DFT results

- WCl₅ on OH/H-terminated Si(100)-(2×1), one of each per dimer, with the OH groups all on one side of the dimer row, 0.85 intact molecules per nm²: r²SCAN+rVV10 E_def(surface) 0.36 eV, E_def(adsorbate) 0.58 eV, adsorbate-surface interaction energy E_int at the adsorbed geometry -2.41 eV, nonlocal dispersion contribution to the adsorption energy -0.49 eV, ΔZPE of adsorption 0.02 eV, largest harmonic wavenumber of the adsorbed species 389 cm⁻¹
- HfCp(NMe2)3 adsorbed on amorphous SiO2 with 2.1 OSiMe3 and 2.1 OH per nm², 0.69 intact molecules per nm²: r²SCAN+rVV10 (remark: one small patch, and a learned potential made the glass; the surface is metastable, as it has a lower form) E_def(surface) 0.06 eV, E_def(adsorbate) 0.04 eV, adsorbate-surface interaction energy E_int at the adsorbed geometry -0.90 eV, nonlocal dispersion contribution to the adsorption energy -0.62 eV
- pyrrole adsorbed on fluorinated monoclinic HfO2(-111), with 18.3 F per nm², 0.76 intact molecules per nm²: r²SCAN+rVV10 (remark: the surface is metastable, as it has a lower form; a bond of the surface opens) E_def(surface) 0.40 eV, E_def(adsorbate) 0.09 eV, adsorbate-surface interaction energy E_int at the adsorbed geometry -1.30 eV, nonlocal dispersion contribution to the adsorption energy -0.38 eV
- EtCOOH adsorbed on amorphous Al2O3 with 7.2 OH per nm², 0.90 intact molecules per nm²: r²SCAN+rVV10 (remark: one small patch, and a learned potential made the glass; the surface is metastable, as it has a lower form) E_def(surface) 0.83 eV, E_def(adsorbate) 0.39 eV, adsorbate-surface interaction energy E_int at the adsorbed geometry -2.70 eV, nonlocal dispersion contribution to the adsorption energy -0.27 eV